monoclinic hafnia, Ni substituting for Hf, charge -1, spin 1/2, about C1 symmetry, nucleus: Hf with 7 O at 2.04 to 2.25 Å, 3.78 Å from the atom with the most spin by r2SCAN on HSE06 geometries (remark: hardly checked against measurements for such a metal; the ground state is unsure; the isotropic part lacks core polarization) → isotropic ¹⁷⁷Hf hyperfine coupling a -3.68 MHz, axial ¹⁷⁷Hf hyperfine coupling b (A∥ = a + 2b) -0.84 MHz
hafnon (hafnium orthosilicate), Hf-site vacancy, charge -3, spin 1/2, about Cs symmetry, nucleus: Hf with 8 O at 2.08 to 2.30 Å, 4.23 Å from the atom with the most spin by PBEsol on HSE06 geometries (remark: this charge is never the stable one; the isotropic part lacks core polarization) → isotropic ¹⁷⁷Hf hyperfine coupling a -1.37 MHz, axial ¹⁷⁷Hf hyperfine coupling b (A∥ = a + 2b) 0.14 MHz
HfZrO4 (HZO) [Pc, #7], La substituting for Zr, polar orthorhombic phase, Hf and Zr in alternate (001) planes, charge 0, spin 1/2, about C1 symmetry, nucleus: Hf with 7 O at 2.02 to 2.27 Å, 4.02 Å from the atom with the most spin by DD-PBE0 on HSE06 geometries (remark: a lower, rearranged state exists; the isotropic part lacks core polarization) → isotropic ¹⁷⁷Hf hyperfine coupling a 15.7 MHz, axial ¹⁷⁷Hf hyperfine coupling b (A∥ = a + 2b) 5.01 MHz